Calculated properties

At the HSE level, the hydrogen-vacancy pair (H_i–Va_O) in monoclinic hafnia (on O bonded to 3 Hf at 2.08 Å on average, magnetization 1 μB per cell at charge 0 and 0 μB per cell at charge -1, not the lowest-energy form at charge -1) (remark: one charge is never the lowest (negative U); the host also self-traps holes; such energies were too low in their lab check) shows a vertical PL energy, valence band hole captured by the defect at q = -1 of 3.52 eV.